First-principles data

| compound | case | method | remark | result |
|---|---|---|---|---|
| free-standing Hf0.5Zr0.5O2 slab (parent phase: monoclinic P21/c, orientation: (110), cation layers: 8) | 38 Å² in-plane cell with alternate Hf and Zr layers, 1 O removed and 1 NH substituted at each of the two surfaces | r2SCAN+rVV10 | the same calculation in HSE06 missed its lab check; sensitive to the arrangement of H; the k-mesh can miss a band edge | ionisation potential from the bulk valence band maximum at the higher-vacuum-level face 5.89 eV; bulk-referenced IP of the surface with the lower vacuum energy 5.84 eV |
| a free-standing (101) film of 6 cation layers cut from tetragonal (P42/nmc) HfO2 | indexed on a 3.6 × 3.6 × 5.2 Å cell, 1×2 cell, bare | r2SCAN+rVV10 | not checked against measurements; it may have no barrier to the lower form; only metastable; the k-mesh can miss a band edge | mean ionization potential (IP) of the top and bottom surfaces 7.29 eV; electron affinity averaged over both surfaces 2.34 eV; computed energy band gap (counting any surface states) 4.95 eV |
| unsupported 8-cation-layer (001) slab cleaved from ferroelectric o-ZrO2 (Pca21) | without surface passivation, polar axis along [001], surfaces designated by the film's polarization as cut | HSE06 on r2SCAN+rVV10 geometries | not checked against measurements; the film left that phase as it relaxed, and what it became depends on the search; the k-mesh can miss a band edge | IP of the P+ surface 8.07 eV; ionization potential of the negatively polarized surface 8.12 eV; χ (P⁺ surface) 3.07 eV; EA of the negatively polarized surface 3.11 eV; computed energy band gap (counting any surface states) 5.00 eV |